Simulation summary

When Cu2ZnSiSe3Te (space group Cm) is calculated with HSE06 hybrid DFT, the calculated widest gap near the Fermi level is 1.346 eV and the calculated gap between filled and empty levels is 1.346 eV.

We ran HSE06 hybrid DFT on a (1 1 0)-oriented surface of tetragonal V4W3Mn (space group P4/mmm, no. 123) (8.5 Å thick film) and found that its work function is 4.9 eV.

We ran MGGAC on ReCl2Br2 (space group Immm) and found that its largest spin moment on one atom is 1.560 μB.

We ran r2SCAN meta-GGA on a (100)-oriented slab of Au3InGaSb (thickness ≈ 8 Å, indices referred to the ordered cell, Pb substituted for the outermost In) and found that its density of states within about 0.2 eV of the Fermi level is 0.331 states/eV per atom.

We ran DFT (PBEsol) on orthorhombic Ta2NbAsP2 (space group Amm2, no. 38) and found that its lowest optical phonon at the zone centre (negative if imaginary) is 133.3 cm⁻¹.

We ran HSE06 hybrid DFT on a germanium substitutional on tellurium (Ge_{Te}) in chalcopyrite AgAlTe2 (site fraction 1/16) (remark: doubtful: it includes the strain energy of another functional's geometry) and found that its substitution energy is 2.6 eV.

We ran PET-OMAD-S (machine-learned potential) on orthorhombic La4AgAu3Si4 (space group Imm2, no. 44) and found that its volume is 22 Å³/atom.

We ran HSE06 hybrid DFT on Cs2Rb4Au6Sb3As (space group Pm) and found that its onset of strong absorption (10 per μm) is 2.196 eV, its reflectance at 589 nm is 36.11 %, its refractive index at 589 nm is 3.981, its extinction coefficient at 589 nm is 0.336, its refractive index at 193 nm is 1.290 and its extinction coefficient at 193 nm is 1.368.